## GaSe, freestanding sheet
PBE results
theoretical electronic band gap: 1.81 eV

## antiperovskite Sc3AlC in No. 221, neutral C-on-Al antisite defect, simulation box of 40 atoms
PBE results
density of states within about 0.4 eV of the Fermi energy: 0.345 states/eV per atom